| Formula | Case | Theory | Remark | Transition level above the valence band top at -2% biaxial strain in the (001) plane in the most favourable orientation (+2/0) [eV] |
|---|---|---|---|---|
| ZB gallium arsenide | v_As-Sn_Ga complex, most favourable atomic arrangement for each defect charge | HSE06 | it may have changed its form | 0.319 |